First-principles data

crystal & space group & system & method & remark & result \\
\hline
H$_2$(a) → 2 H(a), CoSi(100), Co/Si termination & - & - & RPBE//rev-vdW-DF2 & not checked against measurements & ΔE$_r$ (each adsorbed species calculated separately) 0.21 eV \\
SiH$_2$Cl$_2$ adsorbed on the Si-terminated TaSi$_2$(10-12) surface & - & - & detailed balance with unit sticking on r2SCAN+rVV10//rev-vdW-DF2 & the same calculation in rev-vdW-DF2 missed its lab check on binding energies; some starts fell apart, so it may be short-lived & log10 k$_{des}$ (s⁻¹) at 200 °C 7.5; log10 k$_{des}$ (s⁻¹) at 300 °C 9.1; log10 k$_{des}$ (s⁻¹) at 400 °C 10.2 \\
monoclinic HfO2 & P21/c & Re on Hf's site, net spin 1 μB at charge +2 and 2 μB at charge +1 & hybrid DFT (HSE06) & such energies were too low in their lab check & vertical emission energy for radiative electron capture at charge state +2 2.86 eV; vertical optical ionization energy, electron to the conduction band, initial charge state +1 4.82 eV \\
oxygen interstitial defect in amorphous In-Ga-Zn oxide of metal composition In:Ga:Zn = 10:1:1 & - & - & HSE06 (relaxed in HSE06) & a learned potential made the glass; not checked against measurements, and a related check on crystals missed & standard deviation over sites of the effective correlation energy U 0.50 eV \\
amorphous SiO$_2$ with 4.1 OH/nm² & - & MoO2Br2 adsorbed on a full inhibitor layer of bis(dimethylamino)dimethylsilane (bound by SiMe2(NMe2)2 + H* → SiC4H12N* + C2H7N; 2.1 per nm²), less one molecule per cell,, at a gas pressure of 10 Pa, in a 1.45 nm² simulation cell & transition-state theory on r2SCAN+rVV10 & not checked against measurements; one patch of a glass that a learned potential made; the reference layer relaxed to a lower form; the slab has a lower form; with estimated vibrations & log10 θ$_{mol}$,eq (fractional, non-reactive) at 400 °C -8.0 \\
diamond-cubic germanium & - & Zn$_\text{Ge}$ center, charge state -2, free-carrier scattering neglected & r2SCAN + T-matrix and Boltzmann transport & this method missed its lab check on dopants that give free carriers & lattice thermal conductivity κ$_L$ (300 K, 1e17 defects/cm³) 60.4 W m-1 K-1; phononic thermal conductivity at 300 K with 1 × 10¹⁸ defects per cubic centimeter 60.1 W m-1 K-1; lattice thermal conductivity (LTC) with 1 × 10^19 defects/cm^3 at T = 300 K 58.0 W m-1 K-1; κ$_L$ at 300 K with 1 × 10²⁰ defects/cm³ 46.7 W m-1 K-1; phonon thermal conductivity at 300 K and a defect density of 1 × 10²¹ cm⁻³ 25.1 W m-1 K-1 \\
a-Al$_2$O$_3$/β-Ga$_2$O$_3$(-201) & - & O atom (bonded to 3 Ga at 1.83 to 1.95 Å; 2.9 Å from the defect's centre; 3.5 Å into the β-Ga2O3 from the interface) at an O vacancy with added H (charge +1; 1.0 Å into the β-Ga2O3 from the interface) in a stack & r2SCAN ΔSCF on HSE06 geometries & atoms' shifts narrowly missed their lab check; one small model of the interface; the glass has partly ordered & core-level O 1s binding-energy shift (relative to the mean line inside the β-Ga2O3 without the defect) 0.56 eV \\
unmodified ruthenium (0001) & - & ordered monolayer of the alkyne C14H26 (R-C≡CH → RCC* + ½ H2, R = dodecyl), 5.29 molecules/nm², 1 per cell & rev-vdW-DF2 & this kind of calculation missed its lab check; such changes were mostly too negative & coating-induced work function change -1.54 eV \\
phosphorus-doped oxide (PSG) with 1 P per 8 Si (Si$_{32}$P$_4$O$_{74}$ cell) & - & reaction P-O + NH3 → P-NH2 + H-O of one molecule with one P-O bond, P–O scission at a site chosen as representative, 1.57 Å bond, target P bound to 4 O, leaving-group O shared by 1 P and 1 Si with a bridging angle of 134° & transition-state theory on r2SCAN+rVV10 & not checked against measurements; the glass is a bond-switching model; the highest of 2 saddles; the H passes by way of another atom; a higher saddle may lie on the way; no tunnelling or back reaction & log10 of the pre-exponential factor in s⁻¹ at 900 °C, including the zero-point contribution 10.8 \\
gas-phase reaction CF2CCHCCF → CF2CCCCF + H & - & - & a collision-limit estimate on PBE0-D3(BJ) with Lindemann falloff & not checked against measurements & upper bound on the rate constant as log10(k/s⁻¹), 300 °C, 100 Pa N$_2$ -12.4 \\
Sc/Si-terminated ScSi(010) surface with a layer of adsorbed SiH$_3$ (lattice parameters c < a < b) & - & surface cell area 1.16 nm² & r2SCAN+rVV10//rev-vdW-DF2 & not checked against measurements; at best metastable in rev-vdW-DF2 & E$_{form}$ per adsorbate (mean, 8.6 nm⁻², reference states SiH$_4$(g), H$_2$(g)) -0.30 eV \\
In-Zn-O in the amorphous phase (In:Zn at. ratio 1:5) & - & O atom (bonded to 4 Zn; 3.63 Å from the defect) at interstitial H (charge -1; as H on metal; nearest metals Zn at 1.6 Å, Zn at 1.7 Å, Zn at 2.4 Å, Zn at 2.6 Å and Zn at 3.1 Å) & DFT (r2SCAN) & not checked against measurements; a learned potential made the glass; usually not the lowest form at this charge; without the cell's charged background, about 0.2 eV higher per unit of positive charge; with the core hole its sign may differ & initial-state O 1s core-level shift (CLS) from the mean O binding energy in the defect-free film -0.17 eV; initial-state ΔBE(O 1s) vs. the same atom without the defect 0.03 eV \\